Calculated properties

crystal; space group; case; method; lattice parameter along the a axis [angstrom]; b lattice parameter [angstrom]; c-axis length [angstrom]; theoretical density [g/cm^3]; average nearest-neighbor distance [angstrom]; shortest Si nearest-neighbour distance [angstrom]
Ni2CoIrSi4; Pm; +3% (001) biaxial strain; PBEsol; 5.353; 3.361; 5.692; 7.797; 2.313; 2.282